[r²SCAN] ordered MgSn0.5Ge0.5N2 (110) surface [Pmn2_1, No. 31], SnN-terminated, with Mg beneath, from the bulk band edges: valence band maximum below the vacuum level = 4.96 eV
[r2SCAN+rVV10] ordered Mg0.5Cd0.5Se (100) surface [P-4m2, No. 115], MgSe-terminated, with CdSe beneath, from the bulk band edges: valence band maximum below the vacuum level = 6.12 eV
[r²SCAN] NaGaCr2O8 (110) surface [C2/m, No. 12], terminated by a half layer of O, with Cr, a half layer of O and 2 O beneath, from the bulk band edges: valence band maximum below the vacuum level = 9.56 eV
[HSE] Ag2Al2SeS3 [C2], (20-1) surface, ending in S over Al, from the bulk band edges: valence band maximum below the vacuum level = 6.84 eV
[r2SCAN+U] YMn3Al4O12 [Im-3], (211) surface, ending in O over MnAl (out of YMnAl2) and O, from the bulk band edges: valence band maximum below the vacuum level = 7.29 eV
[HSE] ordered Hf0.5Ti0.5O2 (100) surface [I-4m2, No. 119], HfTiO4-terminated, with HfTiO4 beneath, from the bulk band edges: valence band maximum below the vacuum level = 7.57 eV
[r2SCAN+rVV10] ordered CdTe0.25Se0.75 (10-116) surface [R3m, No. 160], Cd4TeSe3-terminated, with Cd4TeSe3 beneath, from the bulk band edges: valence band maximum below the vacuum level = 5.38 eV
[r2SCAN+U] Ga2VMoO6 [C2/c], (001) surface, ending in 3 O over Ga, from the bulk band edges: valence band maximum below the vacuum level = 5.36 eV
[r2SCAN+rVV10] InGaAlSb3 [Imm2], (010) surface, ending in InGaAlSb3 over InGaAlSb3, from the bulk band edges: valence band maximum below the vacuum level = 4.76 eV
[r²SCAN] Zr2Ru3Sb2 [R3m], (01-12) surface, ending in Ru over 2 Zr, from the bulk band edges: valence band maximum below the vacuum level = 3.71 eV
[r²SCAN] ordered Ba0.5Ca0.5SnO3 (100) surface [Pmn2_1, No. 31], O-terminated, with O and 2 Sn beneath, from the bulk band edges: valence band maximum below the vacuum level = 6.29 eV
[HSE] monoclinic AlNbO4 [C2/m], (100) surface, ending in O over Nb, from the bulk band edges: valence band maximum below the vacuum level = 11.25 eV